First-principles data

| Crystal | Case | Theory | Remark | Result |
|---|---|---|---|---|
| gaseous Ni(CH3N(CH3)NH)(tmeda)Cl | tmeda: tetramethylethylenediamine | ωB97M-V//ωB97X-D3(BJ) | a ground state's spin is unsure | spin multiplicity of the ground state 3 |
| gaseous Co(SiHCl2)Cl | - | ωB97M-V//ωB97X-D3(BJ) | a ground state's spin is unsure | spin multiplicity of the ground state 4 |
| gaseous Ir(CH3)4F2 | - | ωB97M-V//ωB97X-D3(BJ) | - | spin multiplicity of the ground state 2 |
| gaseous Mo(HCOO)(acac)2(OH) | acac: acetylacetonate | ωB97M-V//ωB97X-D3(BJ) | - | spin multiplicity of the ground state 3 |
| gaseous CrCp(OH) | name: (cyclopentadienyl)(hydroxo)chromium | ωB97M-V//ωB97X-D3(BJ) | - | ground-state spin multiplicity (2S + 1) 5 |
| gaseous Pt(OOH)F5 | - | ωB97M-V//ωB97X-D3(BJ) | a species has a lower, rearranged form | spin multiplicity of the ground state 3 |
| gaseous W(CO)5(CNMe)⁻ | in loosely held pieces, anion of: pentacarbonyl(methyl isocyanide)tungsten | ωB97M-V//ωB97X-D3(BJ) | - | ground-state spin multiplicity (2S + 1) 2 |
| gaseous Co(NH2)(iPr-amd)⁺ | cation of: amido(N,N'-diisopropylacetamidinato)cobalt | ωB97M-V//ωB97X-D3(BJ) | a ground state's spin is unsure | ground-state spin multiplicity (2S + 1) 5 |
| gaseous Rh(OH)3F3 | - | ωB97M-V//ωB97X-D3(BJ) | - | spin multiplicity of the ground state 4 |
| gaseous MoBrCl3 | - | ωB97M-V//ωB97X-D3(BJ) | - | spin multiplicity of the ground state 3 |
| gaseous Rh(OH)3 | - | ωB97M-V//ωB97X-D3(BJ) | - | spin multiplicity of the ground state 1 |
| gaseous Mo(CH3CH2O)Cl4 | - | ωB97M-V//ωB97X-D3(BJ) | - | spin multiplicity of the ground state 2 |